formula, symmetry, theory, result
Co9Ge4H2(010) surface, #42, r²SCAN, work function Φ 4.61 eV
CaO3Zr, #161, HSE, theoretical smallest direct gap 6.18 eV